First-principles data

[DFT (PBEsol)] BaSb2O6 (Pbam) (remark: without LO-TO splitting): maximum zone-center phonon frequency (no LO-TO splitting) = 727 cm⁻¹
[DFT (r2SCAN)] monoclinic Mg3 O4 V1 (P2/c, No. 13), biaxial ε_∥ = -2.4%, (100) plane (remark: without LO-TO splitting): maximum zone-center phonon frequency (no LO-TO splitting) = 621 cm⁻¹
[DFT (PBEsol)] orthorhombic CsPbBr3 (Pnma), -0.8% uniaxial strain along [010] (remark: without LO-TO splitting): maximum zone-center phonon frequency (no LO-TO splitting) = 146 cm⁻¹
[PET-OMAD-S (machine-learned potential)] trigonal ordered In0.5Ga0.5P0.5As0.5 (P3m1, No. 156) (remark: without LO-TO splitting): maximum zone-center phonon frequency (no LO-TO splitting) = 348 cm⁻¹
[vdW-DF-cx] Zr2S (P-3m1) (remark: without LO-TO splitting): maximum zone-center phonon frequency (no LO-TO splitting) = 370 cm⁻¹
[DFT (r2SCAN)] cubic Co4 Ir1 Nb1 (F-43m, No. 216) (remark: without LO-TO splitting): maximum zone-center phonon frequency (no LO-TO splitting) = 349 cm⁻¹
[PET-MAD-S 1.6 (machine-learned potential)] CuGaSiSe4 (I-4) (remark: without LO-TO splitting): maximum zone-center phonon frequency (no LO-TO splitting) = 401 cm⁻¹
[hybrid DFT (HSE06)] tetragonal Ag3 Cl4 Cu1 (I-42m, No. 121), biaxial ε_∥ = +3.6%, (100) plane (remark: without LO-TO splitting): maximum zone-center phonon frequency (no LO-TO splitting) = 211 cm⁻¹
[hybrid DFT (HSE06)] tetragonal Ba1 Ga2 In2 (I4/mmm, No. 139) (remark: without LO-TO splitting): maximum zone-center phonon frequency (no LO-TO splitting) = 210 cm⁻¹
[DFT (PBEsol)] D022 VPd3, sheared by +4.5% between the [100] and [001] axes (remark: without LO-TO splitting): maximum zone-center phonon frequency (no LO-TO splitting) = 227 cm⁻¹
[DFT (r2SCAN)] orthorhombic ordered In0.6Al0.4P0.4As0.6 (Imm2, No. 44), sheared by +4.5% between the [100] and [001] axes (remark: without LO-TO splitting): maximum zone-center phonon frequency (no LO-TO splitting) = 403 cm⁻¹
[hybrid DFT (HSE06)] MgAuZn2Se4 (I-42m) (remark: without LO-TO splitting): maximum zone-center phonon frequency (no LO-TO splitting) = 277 cm⁻¹
[DFT (r2SCAN)] monoclinic Cd1 N6 (C2, No. 5), uniaxial strain ∥ [100]: +2.4%, transverse dimensions constant (remark: without LO-TO splitting): maximum zone-center phonon frequency (no LO-TO splitting) = 2182 cm⁻¹
[DFT-LDA] hexagonal B4 Y1 Zr1 (P6/mmm, No. 191) (remark: without LO-TO splitting): maximum zone-center phonon frequency (no LO-TO splitting) = 761 cm⁻¹
[DFT (PBEsol)] orthorhombic B2 O4 Zn1 (Cccm, No. 66) (remark: without LO-TO splitting): maximum zone-center phonon frequency (no LO-TO splitting) = 1229 cm⁻¹
[hybrid DFT (HSE06)] tetragonal Hf1 Pt1 Zr1 (P4/nmm, No. 129), using the ZrTiPt cell parameters (remark: without LO-TO splitting): maximum zone-center phonon frequency (no LO-TO splitting) = 267 cm⁻¹
[hybrid DFT (HSE06)] rhombohedral Mo3 Nb2 (R-3m, No. 166), at 2 GPa (remark: without LO-TO splitting): maximum zone-center phonon frequency (no LO-TO splitting) = 258 cm⁻¹
[optPBE-vdW] cubic Cu3 V1 (Fm-3m, No. 225) (remark: without LO-TO splitting): maximum zone-center phonon frequency (no LO-TO splitting) = 245 cm⁻¹
[hybrid DFT (HSE06)] InAl3P2Sb2 (Cm), -1% biaxial strain in the (001) plane (remark: without LO-TO splitting): maximum zone-center phonon frequency (no LO-TO splitting) = 439 cm⁻¹
[HSEsol] monoclinic K1 La2 O6 Ru1 (C2/m, No. 12) (remark: not the ground state; without LO-TO splitting): maximum zone-center phonon frequency (no LO-TO splitting) = 725 cm⁻¹
[DFT (r2SCAN)] orthorhombic Al3 Cu1 Ni2 (Cmmm, No. 65) (remark: without LO-TO splitting): maximum zone-center phonon frequency (no LO-TO splitting) = 350 cm⁻¹
[PET-OMat-S (machine-learned potential)] Ag2SnS2Te (Imm2) (remark: without LO-TO splitting): maximum zone-center phonon frequency (no LO-TO splitting) = 321 cm⁻¹
[DFT (PBEsol)] TaRu5Al4 (P4/mmm) (remark: without LO-TO splitting): maximum zone-center phonon frequency (no LO-TO splitting) = 360 cm⁻¹
[PET-OMAD-S (machine-learned potential)] ScAuSe2 (R3m) (remark: without LO-TO splitting): maximum zone-center phonon frequency (no LO-TO splitting) = 281 cm⁻¹
[DFT (PBEsol)] rhombohedral Al1 Ir1 Mo3 Nb3 (R3, No. 146) (remark: without LO-TO splitting): maximum zone-center phonon frequency (no LO-TO splitting) = 325 cm⁻¹
[DFT (PBEsol)] Sc2Mn2Ni3Rh (Fmmm) (remark: without LO-TO splitting): maximum zone-center phonon frequency (no LO-TO splitting) = 298 cm⁻¹
[DFT (PBEsol)] Ti2W2C3 (C2/m) (remark: without LO-TO splitting): maximum zone-center phonon frequency (no LO-TO splitting) = 763 cm⁻¹
[MACE-MPA-0 (machine-learned potential)] orthorhombic Ir5 Mo1 (Cmmm, No. 65) (remark: without LO-TO splitting): maximum zone-center phonon frequency (no LO-TO splitting) = 182 cm⁻¹
[hybrid DFT (HSE06)] orthorhombic H3 Na2 Rb1 (Immm, No. 71), -0.75% axial strain in the [001] direction (remark: without LO-TO splitting): maximum zone-center phonon frequency (no LO-TO splitting) = 915 cm⁻¹
[DFT (PBEsol)] tetragonal Ba1 F1 Na1 S1 (P4/nmm, No. 129) (remark: without LO-TO splitting): maximum zone-center phonon frequency (no LO-TO splitting) = 318 cm⁻¹
[DFT (PBEsol)] tetragonal Bi1 O4 Ta1 (I4_1/a, No. 88) (remark: without LO-TO splitting): maximum zone-center phonon frequency (no LO-TO splitting) = 789 cm⁻¹
[EAM (force field)] trigonal Al2 Cu1 Pt3 (P3m1, No. 156), biaxial ε_∥ = +2.4%, (0001) plane (remark: doubtful: it relaxed to a cell whose proportions differ from the given one's by over 8%; without LO-TO splitting): maximum zone-center phonon frequency (no LO-TO splitting) = 273 cm⁻¹